Simulation summary

Within r²SCAN, the (411) surface of cubic Bi4 Cu3 Nd3 (space group I-43d) is found to have a surface energy σ of 1.0 J m-2.